Computed values

Crystal	Space group	Case	Functional	Ionization potential [eV]
As$_{2}$Ga$_{3}$P	P6$_{3}$mc	(10$\bar{1}$0)-oriented surface, 6.8 Å thick film	DFT-PBEsol	5.01